Calculated properties

1. lone Os ad-atom on Au(111): r2SCAN+rVV10 shortest interatomic distance to Au at the top of the lowest hopping barrier 2.54 Å, h_TS of the easiest hop (zero at the clean surface's outermost atom) 1.74 Å, Bader partial charge at the lowest-barrier hop's transition state 0.30 e, size of the adatom's Hirshfeld spin moment at the activated state of the easiest hop 3.00 μ_B